{"compound": "m-hafnium oxide", "system": "W on the Hf site adjacent to Mg on the Hf site, charge -2, spin 1, about C1 symmetry, nucleus: Hf with 7 O at 2.04 to 2.25 Å, 3.42 Å from the atom with the most spin", "method": "r2SCAN on HSE06 geometries", "atomic spin population (Voronoi partitioning) [electrons]": 0.008}
{"compound": "4H-silicon carbide", "system": "O on the C site adjacent to Ga on the Si site, 4H polytype, charge 0, spin 1/2, on the hexagonal site of Si and the quasi-cubic site of C, about C1 symmetry, nucleus: Si with 4 C at 1.88 to 1.90 Å, 2.88 Å from the atom with the most spin", "method": "r2SCAN on HSE06 geometries", "atomic spin population (Voronoi partitioning) [electrons]": 0.035}